Computed values

We ran LDA on the (001) surface of RuRh4 (I4/m) (5.7 Å film) (remark: doubtful: it includes the strain energy of another functional's geometry) and found that its surface energy is 3.15 J/m2.
When the TaNbMo$_2$ (110) surface (P4/mmm) (film 9.0 angstroms in thickness) is calculated with r²SCAN+SOC, the surface energy is 2.80 J/m2.
We ran SevenNet-l3i5 (machine-learned potential) on the Heusler TiCo$_2$Sn (110) surface (film 6.4 angstroms in thickness) and found that its surface energy is 1.31 J/m2.
We ran SevenNet-0 (machine-learned potential) on the ScPd$_4$Au$_3$ (100) surface (I4/mmm) (film 10.2 angstroms in thickness) and found that its surface energy is 1.23 J/m2.
We ran PBEsol on the SrRhAuGa$_2$ (110) surface (P4/nmm) (film 6.5 angstroms in thickness) and found that its surface energy is 1.16 J/m2.
When the YIr$_2$GaSi (100) surface (P4/nmm) (film 10.2 angstroms in thickness) is calculated with OFR2 (remark: doubtful: it includes the strain energy of another functional's geometry), the surface energy is 1.81 J/m2.
We ran rVV10 on the rocksalt UAs (001) surface (film 8.5 angstroms in thickness) (remark: doubtful: it includes the strain energy of another functional's geometry) and found that its surface energy is 1.07 J/m2.
When the (100) surface of CaZn3Ga (I4mm) (8.3 Å film) is calculated with r2SCAN, the surface energy is 1.01 J/m2.
We ran HISS+SOC on the La$_2$CrO$_6$ (001) surface (C2/c) (film 16.0 angstroms in thickness) (remark: doubtful: it includes the strain energy of another functional's geometry) and found that its surface energy is 0.70 J/m2.
When the Cu$_2$HgGeSTe$_3$ (010) surface (Cm) (film 4.2 angstroms in thickness) is calculated with SCAN+rVV10 (remark: doubtful: it includes the strain energy of another functional's geometry), the surface energy is 0.45 J/m2.
We ran MACE-MPA-0 (machine-learned potential) on the V$_2$WB$_6$ (10$\bar{1}$0) surface (P6/mmm) (film 4.5 angstroms in thickness) and found that its surface energy is 2.76 J/m2.
When the Rb$_2$MgClBr$_3$ (100) surface (Immm) (film 12.5 angstroms in thickness) is calculated with HSE06, the surface energy is 0.17 J/m2.